{"formula": "Al_Si defect near the polar-face SiO2/4H-SiC interface", "case": "4H-SiC (0001) (Si face) against SiO2, interface 1, 0.6 Å deep on the 4H-SiC side, C_3O_1 site", "xc": "HISS", "remark": "one site in one model; the same calculation in HSE06 missed its lab check", "transition level above valence band of 4H-SiC (0/-1) [eV]": 0.43}